Simulation summary

crystal & symmetry & system & method & result \\
\hline
InBi4F & P-3m1 & - & r²SCAN+rVV10 & ρ 8.61 g/cm3; formation energy with respect to competing phases 79 meV atom⁻¹; cohesive energy of the solid 2.85 eV per atom; density of states at the Fermi energy 0.08 per eV per atom \\
orthorhombic Cu1 Hf1 K1 S3 & Cmcm, #63 & gap: HSE06, wavelength: 589, thickness: 500 & r²SCAN with independent particles and HSE06's gap & ion-clamped dielectric constant within the independent-particle approximation (IPA) 6.45 \\
Yb2Pb & P63/mmc & - & PBEsol, Reuss's bound at 300 K & Reuss lower bound on the bulk modulus at T = 300 K from GGA-PBEsol 38 GPa \\
BaAg2MgV2O8 & P-3 & - & r²SCAN & ρ 5.32 g/cm3; formation energy with respect to competing phases -9 meV atom⁻¹; cohesive energy of the solid 5.32 eV per atom \\
tetragonal Lu2 Sb2 Zr1 & P4/nmm, #129 & - & r²SCAN+rVV10 & largest principal plasma frequency 3.78 eV; ratio of the second-smallest to the smallest plasma frequency 2.4 \\
AgRhS2 & R-3m & - & r²SCAN & effective mass of electrons 0.32 m0 \\
orthorhombic Al9 Ca2 Ir3 & Cmcm, #63 & - & r²SCAN & formation energy from the elements -0.81 eV per atom \\
cubic Na1 Tl2 Y1 & Fm-3m, #225 & - & r²SCAN & ρ 8.21 g/cm3; formation energy with respect to competing phases 33 meV atom⁻¹; cohesive energy of the solid 2.66 eV per atom; density of states at the Fermi energy 0.26 per eV per atom \\